Calculated properties

crystal, space group, case, functional, remark, result
homogeneous gas-phase protolytic reaction between SiHCl3 and (CH3)3CNH2 producing SiHCl2NHC(CH3)3 and HCl, -, -, PW6B95-D3(BJ)//ωB97X-D3(BJ), -, ΔH of reaction at 298 K 16.0 kJ/mol
transition state of the gas-phase reaction Hf(CH3O)3Cp + Si(OH)3(Si(OH)3) → Hf(Si(OH)3)(CH3O)2Cp + Si(OH)3(OCH3), -, "singlet path, step 1 of 2; second reactant: a molecular model of an oxygen vacancy, which is an Si-Si bond; surface modeled: silica", ωB97X-D3(BJ), "another of the model's groups binds in the highest saddle, which may lie too low", "imaginary frequency magnitude 169 cm-1; d(Hf–O) of the shorter extra bond linking the two reactants 2.22 angstrom; Mayer BO (Hf-O, shorter additional reactant–reactant bond) 0.53; Hf–O bond length for the longer additional bond between the two reactants 2.44 angstrom; MBO(Hf–O) for the longer additional inter-reactant bond 0.26; sum of Hirshfeld atomic charges Σq over the fragment from reactant 1 0.12 e"
wurtzite aluminum nitride, -, "nitrogen–aluminum divacancy (Va_N–Va_Al), net spin 0 μB at charge 0 and 1 μB at charge -1", DD-r2SCAN, -, total mass-weighted distortion ΔQ (0/-1) 3.16 amu^½ Å; maximum ionic displacement between the 0 and -1 charge states 0.43 angstrom
Ge(111) terminated with 1 ML Cl (one per top Ge atom) and carrying an extra 9.6 Cl/nm², -, "removal of one surface atom as GeCl4(g), 1.25 nm² cell", r2SCAN+rVV10, "not checked against measurements; a rebuilt layer, which a real surface needn't reach; an upper bound", "ΔE_removal at the most favorable site found, with any ligands drawn from the surface 2.23 eV"
4H-silicon carbide, -, "vacancy–arsenic defect pair (Va_Si–As_Si), on the hexagonal site of Si and the quasi-cubic site of Si, net spin 3 μB at charge 0 and 2 μB at charge -1, in a metastable form at charge -1", HSE06, the same atoms are lower as another defect; the spin is unsure, (-/0) charge transition level above the VBM 1.90 eV; (-/0) charge transition level below the CBM 1.24 eV
"initially bare GaAs(110), after adsorbing 26.6 O per nm²", -, "reaction H2O(g) → O(surface) + H2(g), 1.35 nm² cell", rev-vdW-DF2//r2SCAN+rVV10, "r2SCAN+rVV10 missed its lab check on metals; a rebuilt layer, which a real surface needn't reach", "coverage-averaged reaction energy, 0 → this coverage 0.06 eV"
2-atom Co cluster on Si(100)-(2×1):Cl with one Cl on each dimer atom, -, "lowest form found, including any reaction with the surface", rev-vdW-DF2, "the same calculation in r2SCAN+rVV10 missed its lab check; an atom lies within the surface; the lowest form lies wholly beneath the top layer; it reacts with the surface, and a lower structure may well be missing", "energy gain per atom on clustering of isolated adatoms (positive if clustering is favorable) 0.13 eV; formation energy per atom relative to the bulk metal 1.01 eV; per-atom atomisation energy of the adsorbed cluster into gas-phase atoms, leaving the clean slab 4.16 eV"
a free-standing (201) film of 8 cation layers cut from antipolar orthorhombic (Pbca) Hf0.5Zr0.5O2, -, "indexed on a 10.0 × 5.2 × 5.1 Å cell, Hf and Zr in alternate planes, with 3 H2O taken up on each face per 75 Å² cell", r2SCAN+rVV10, not checked against measurements; sensitive to the arrangement of H; the k-mesh can miss a band edge, IE (higher-E_vac face) 7.11 eV; ionization potential (IP) at the face with the lower vacuum level 6.76 eV; electron affinity of the surface with the higher vacuum level 2.67 eV; EA (lower-vacuum-level face) 2.32 eV; theoretical Eg (counting any surface states) 4.44 eV
"Ge(SiH3)(OH)2–SiH3 + H2O (aqueous Ge–Si cleavage, SiGe cluster model)", -, "6 further explicit waters, in pure water, direct path with no adduct", PBE0-D3(BJ)/SMD//B3LYP-D4, this method missed its lab check; ωB97M-V's barriers for Ge and SiGe are far above those from measured etch rates, "largest free energy barrier at 25 °C measured from the reactants or any preceding minimum 141.9 kJ/mol; log10 k (Eyring, per bond, k in s⁻¹, 25 °C, pure water) -12.1"
β-phase Si3N4(10-10) with 4.5 NH2 and 4.5 NH per nm² and 0.8 HF per nm² adsorbed on it, -, "reaction HF(g) → HF(surface, split or whole), 1.32 nm² cell", rev-vdW-DF2//r2SCAN+rVV10, not checked against measurements, "coverage-averaged reaction energy, 0 → this coverage -1.50 eV"
free-standing (111) slab of polar orthorhombic (Pca21) ZrO2 with 6 cation layers, -, "polar axis c, with 1 × (OH⁻ added on the positive face and H⁺ added on the negative face), doped with 2 Al for Zr and 1 O vacancy per 46 Å² cell, dopants in the outermost cation layer at the polarization's positive face", r2SCAN on r2SCAN+rVV10 geometries, not checked against measurements; includes a lasting rearrangement of the host, solution energy E_sol with respect to α-alumina and monoclinic ZrO2 0.494 eV per Al
reaction Ir(acac)(CO)* → Ir(CO)* + acac* on Si-terminated IrSi(011) (axes b < a < c), -, acac: acetylacetonate, r2SCAN+rVV10//rev-vdW-DF2, the same calculation in rev-vdW-DF2 missed its lab check; DFT didn't follow the whole path, energy barrier for the surface reaction from the adsorbed initial state 0.50 eV
atomic H adsorbed on Si-terminated CoSi2(111) precovered with 3.4 (EtCp) per nm², -, 1.49 nm² cell, rev-vdW-DF2, the layer has a lower arrangement that the search missed, "shortest interfacial H–Co bond, adsorbate H to surface Co 1.55 angstrom; shortest interfacial H–Si bond, adsorbate H to surface Si 1.81 angstrom"
"single zinc adatom at an A-type step, with its square microfacet, on Pd(111)", -, -, transition-state theory on r2SCAN+rVV10 with PBEsol's prefactor, this method missed its lab check on barriers; the slab's magnetism may be an artefact, step-edge diffusion hop rate per path along the lower side of the step at 25 °C 140000 s⁻¹; step-edge diffusion hop rate per path along the lower side of the step at 100 °C 4.5e+06 s⁻¹; step-edge diffusion hop rate per path along the lower side of the step at 250 °C 2.3e+08 s⁻¹; step-edge diffusion hop rate per path along the lower side of the step at 400 °C 2.1e+09 s⁻¹
interstitial Cu near the interface of SiO2 on Si3N4, -, "0.5 Å into the amorphous SiO2 from interface 2, bonded to 2 N + 2 O at charge +2, bonded to 1 N + 1 O + 2 Si at charge -1, Fermi level at the VBM of amorphous Si3N4, against fcc Cu", r2SCAN, one site in one model; its depth differs with its charge; not checked against measurements, defect formation energy in charge state +1 0.86 eV
hafnium orthosilicate (HfSiO4), "I41/amd, tetragonal", "titanium–phosphorus defect pair (Ti_Hf–P_Si), charge -2, spin 1/2, about C1 symmetry, nucleus: Si with 4 O at 1.62 to 1.63 Å, 3.46 Å from the atom with the most spin", DD-PBE0 on HSE06 geometries, -, ∫(ρ↑ − ρ↓) dV over the atom's Voronoi cell 0.001 electrons
otherwise adsorbate-free Ge(001)-(2×1), -, "reaction I* + H* → HI(g) (recombinative desorption) at neighbouring atoms of two dimers in one row (Ge-I and Sn-H), 2.56 nm² cell", r2SCAN+rVV10, -, "change in the reaction energy on including ZPE, with the products fully separated -0.05 eV"
α-quartz germanium oxide, "P3121, trigonal", "nitrogen–nitrogen defect pair (N_O–N_O), charge +1, spin 1/2, about C1 symmetry", HSE06, -, total spin-up minus spin-down population of the Ge atoms 0.02 electrons; total spin-up minus spin-down population of the N atoms 0.94 electrons; total spin-up minus spin-down population of the O atoms 0.05 electrons
reaction Mo((CH3)3CN)2(N(CH3)2)2* → Mo((CH3)3CN)2(CH3NCH2)(N(CH3)2)* + H* on Mo(321) precovered with 7.8 H per nm², -, 1.67 nm² cell, optB88-vdW//rev-vdW-DF2, the same calculation in rev-vdW-DF2 missed its lab check on clean surfaces' barriers; the clean surface's value is doubtful, "change in transition-state energy from the clean surface, with both energies relative to the gas 0.87 eV"
beta-gallia, "C2/m, monoclinic", "zirconium–lithium defect pair (Zr_Ga–Li_Ga), charge +1, spin 1, on the Ga site with 4 O at a mean 1.84 Å and the Ga site with 6 O at a mean 2.00 Å, about C1 symmetry", r2SCAN on HSE06 geometries, -, total spin-up minus spin-down population of the Ga atoms -0.04 electrons; total spin-up minus spin-down population of the Li atoms -0.01 electrons; total spin-up minus spin-down population of the O atoms 2.05 electrons; total spin-up minus spin-down population of the Zr atoms 0.00 electrons
Ga-N hydrolysis step in acidic wet etching of GaN (modeled by the GaF2(H2O)-NHGa(OH)2(H2O) cluster) with aqueous H3O⁺, -, "3 further explicit waters, etchant at 1 mol/L, hydrolysis", ωB97M-V/SMD//B3LYP-D4, "this method missed its lab check; includes the metal's uptake of water; the metal may hold too few waters; forms with a further bridge, which can be much lower, were left out", relative electronic energy of the pre-reactive complex (separated reactants set to zero) -117.4 kJ/mol; electronic energy of the transition state relative to the separated reactants (Ga-N breaks and H transfer) -35.3 kJ/mol; electronic energy change from the isolated reactants to the product complex -136.7 kJ/mol
a-InZnO (In:Zn = 2:1), -, "mean spectrum of 64 random O atoms, defect-free, 1 eV broadening, energy scale calibrated to ZnO's measured peak", LAK with a full core hole on r2SCAN geometries, not checked against measurements; a learned potential made the glass, O K-edge XAS cross section at the maximum of the sole peak 0.90 Mb
wurtzite-type GaN with gadolinium substituted on 33.3% of the cation sites, -, "(0001) film at +2% biaxial strain, one quasi-random Ga32Gd16N48 cell, uniform polarization reversal through the layered hexagonal structure", r2SCAN, not checked against measurements, "transition-state energy for polarization switching, relative to the initial polar state 279.7 meV per formula unit; energy offset of the reversed-polarization state from the starting state, without dopant migration 0.1 meV per formula unit"
a-GaZnO (Ga:Zn = 5:1), -, "Ga atom (neighbours O at 1.86, 1.90 and 1.91 Å; H at 1.54 Å; nearest metal Zn at 3.09 Å; 1.54 Å from the defect) at interstitial H (charge -1; as H on metal; nearest metals Ga at 1.5 Å, Ga at 2.7 Å, Ga at 2.8 Å, Ga at 3.2 Å and Zn at 3.4 Å)", HSE06 ΔSCF on r2SCAN geometries, "not checked against measurements; a learned potential made the glass; usually not the lowest form at this charge; without the cell's charged background, about 0.2 eV higher per unit of positive charge", Ga 2p XPS binding energy shift vs. the mean over Ga atoms in the defect-free film 0.13 eV
low-density amorphous InGaZnO4 (5.24 g/cm³), -, "O atom (bonded to 1 In and 2 Ga; 3.00 Å from the defect) at an O vacancy holding one H (charge -1; as H on metal; the missing O was bonded to 1 In, 1 Ga and 1 Zn; nearest metals Ga at 1.5 Å, Zn at 1.7 Å, In at 2.3 Å, Zn at 3.0 Å and Zn at 3.3 Å)", r2SCAN, "such values missed their lab check; a learned potential made the glass; it may ionize in a larger cell; metals trap two of the electrons, and in HSE06 such forms are almost never as stable as charge +1", ¹⁷O quadrupolar coupling constant C_Q 5.04 MHz; asymmetry parameter of the nuclear quadrupole interaction 0.56
o-hafnium dioxide, "Pca21, orthorhombic", "zirconium–fluorine defect pair (Zr_Hf–F_O), charge 0, spin 1/2, on the O site with 3 Hf at a mean 2.10 Å, about C1 symmetry, nucleus: Hf with 7 O at 2.06 to 2.25 Å, 3.22 Å from the atom with the most spin", PBEsol on HSE06 geometries, the electron may be partly the host's own, ∫(ρ↑ − ρ↓) dV over the atom's Voronoi cell 0.114 electrons
O vacancy in the vicinity of the a-SiO2/a-Y2O3 interface, -, "0.7 Å into the amorphous Y2O3 from interface 1, total charge 0, reaction: the O vacancy + H2 → 2 H on its cations", HISS + transition-state theory with a kT/h prefactor, one path at one site in one model; the H2 is bound to the site; not checked against measurements, zero-point-corrected log10 of the reverse reaction rate in s⁻¹ at 125 °C -5.6; zero-point-corrected log10 of the reverse reaction rate in s⁻¹ at 400 °C 2.2
homogeneous gas-phase protolytic reaction between SiF4 and H2O2 producing SiF3OOH and HF, -, -, transition-state theory with Eckart tunneling on CCSD(T)//ωB97X-D3(BJ), the same calculation in ωB97M-V missed its lab check on rates, decadic logarithm of the reaction rate constant in cm³ per molecule per second at 100 °C in the high-pressure limit -31.5; decadic logarithm of the reaction rate constant in cm³ per molecule per second at 200 °C in the high-pressure limit -27.7; decadic logarithm of the reaction rate constant in cm³ per molecule per second at 300 °C in the high-pressure limit -25.2; decadic logarithm of the reaction rate constant in cm³ per molecule per second at 400 °C in the high-pressure limit -23.4
cubic scandium(III) oxide, "Ia-3, cubic", "nitrogen–magnesium defect pair (N_O–Mg_Sc), charge 0, on the Sc site with 6 O at 2.08 to 2.16 Å, atom: N with 1 O at 1.56 Å and 3 Sc at 2.04 to 2.24 Å, part of the defect", HSE06 ΔSCF on r2SCAN geometries, such values missed their lab check, N 1s BE shift referenced to the nitrogen-on-oxygen defect with charge -1 2.98 eV
"barium-doped ZrO2, antipolar orthorhombic phase (Pbca), 6.25% of cation sites doped, 3.12% of oxygen sites vacant as compensation", -, "clamped to the polar phase's (111) plane at -2% biaxial strain, in its own lowest orientation, one quasi-random Zr30Ba2O62 cell", PBEsol, not checked against measurements, shortest pseudocubic lattice parameter 4.995 angstrom; second-longest pseudocubic lattice parameter 5.114 angstrom; longest edge of the pseudocubic cell 5.264 angstrom
Si2H6(ads) → SiH3SiH2(ads) + H(ads) over Si-precovered (14.4 per nm²) Ru/Si-terminated RuSi(110) of the CsCl type, -, 0.97 nm² cell, optB88-vdW//rev-vdW-DF2, the same calculation in rev-vdW-DF2 missed its lab check on clean surfaces' barriers; the surface itself rearranges, reverse activation energy relative to the separately adsorbed products 1.31 eV
Mo(CO)6 on clean hexagonal La2O3(0001), -, "coverage 0.83 per nm², intact", ωB97M-V//r2SCAN+rVV10, not checked against measurements; a bond of the surface opens, Ead (negative values indicate attraction to the surface) -0.94 eV